Simulation summary

- gaseous GaMe3(NHMe2), name: (dimethylamine)trimethylgallium: G0W0@ωB97X-D3(BJ)//ωB97X-D3(BJ) electron binding energy of occupied level 1, numbered downward from the highest with degenerate levels taken together 9.0 eV
- a free-standing (110) film of 4 cation layers cut from rutile (P42/mnm) GeO2, 2×1 cell, with 1 × (O replaced by 2 Cl) on each face per 36 Å² cell: r²SCAN+rVV10 (remark: not checked against measurements) cation interlayer distance d_1,2, counted from the surface and averaged over the two sides of the slab 3.165 Å, cation interlayer distance d_2,3, counted from the surface and averaged over the two sides of the slab 3.121 Å